Calculated properties

| compound | symmetry | system | method | result |
|---|---|---|---|---|
| MnIr3O8 | R-3m | - | PBEsol+DMFT | largest lasting moment of a d shell in the paramagnet 3.120 μB; largest instantaneous moment of a d shell 3.304 μB |
| GdCuF6 | R-3m | using the LaCuF6 cell parameters | PBEsol+DMFT | largest lasting moment of a d shell in the paramagnet 1.795 μB; largest instantaneous moment of a d shell 1.843 μB |
| CrNi6Sb | P4/mmm | under uniaxial strain of +1.6% in the [110] direction, other dimensions fixed | PBEsol+DMFT | largest lasting moment of a d shell in the paramagnet 2.643 μB; largest instantaneous moment of a d shell 3.145 μB |
| CsFeSb | P4/nmm | - | PBEsol+DMFT | largest lasting moment of a d shell in the paramagnet 1.654 μB; largest instantaneous moment of a d shell 2.292 μB; mass enhancement of the quasiparticles 3.054 |
| Pd | Fm-3m | under biaxial strain of -0.75% in the (111) plane | PBEsol+DMFT | largest lasting moment of a d shell in the paramagnet 0.131 μB; largest instantaneous moment of a d shell 0.734 μB; mass enhancement of the quasiparticles 1.281 |
| Ba3SrNi2Sb2O12 | P-4m2 | - | PBEsol+DMFT | largest lasting moment of a d shell in the paramagnet 0.694 μB; largest instantaneous moment of a d shell 1.402 μB; mass enhancement of the quasiparticles 2.488 |
| Mn2MoN | R3m | -1% biaxial strain in the (11-20) plane | PBEsol+DMFT | largest lasting moment of a d shell in the paramagnet 1.154 μB; largest instantaneous moment of a d shell 2.326 μB; mass enhancement of the quasiparticles 2.009 |
| Hf3NbC2Si2 | P3m1 | - | PBEsol+DMFT | largest lasting moment of a d shell in the paramagnet 0.133 μB; largest instantaneous moment of a d shell 1.696 μB; mass enhancement of the quasiparticles 1.032 |
| CuClI | P-1 | +0.75% axial strain in the [100] direction | PBEsol+DMFT | largest lasting moment of a d shell in the paramagnet 0.014 μB; largest instantaneous moment of a d shell 0.303 μB; mass enhancement of the quasiparticles 1.003 |
| Sr2Cr3O5 | Cmmm | - | PBEsol+DMFT | largest lasting moment of a d shell in the paramagnet 3.833 μB; largest instantaneous moment of a d shell 3.902 μB |
| FeAl5 | P-62m | - | PBEsol+DMFT | largest lasting moment of a d shell in the paramagnet 0.302 μB; largest instantaneous moment of a d shell 1.746 μB; mass enhancement of the quasiparticles 1.237 |
| VSn2Pt2S10 | P-3m1 | - | PBEsol+DMFT | largest lasting moment of a d shell in the paramagnet 1.268 μB; largest instantaneous moment of a d shell 2.069 μB; mass enhancement of the quasiparticles 2.145 |
| Fe7Cr6 | R-3m | - | PBEsol+DMFT | largest lasting moment of a d shell in the paramagnet 0.644 μB; largest instantaneous moment of a d shell 2.237 μB; mass enhancement of the quasiparticles 1.590 |
| Fe3PtPdNi7 | Pmmm | shear strain of +5.4% between the [010] and [001] directions | PBEsol+DMFT | largest lasting moment of a d shell in the paramagnet 2.697 μB; largest instantaneous moment of a d shell 2.873 μB |
| MnFe6Pd | Pmm2 | - | PBEsol+DMFT | largest lasting moment of a d shell in the paramagnet 3.401 μB; largest instantaneous moment of a d shell 3.596 μB |
| Nb3SnGe5 | C2 | - | PBEsol+DMFT | largest lasting moment of a d shell in the paramagnet 0.077 μB; largest instantaneous moment of a d shell 1.740 μB; mass enhancement of the quasiparticles 1.083 |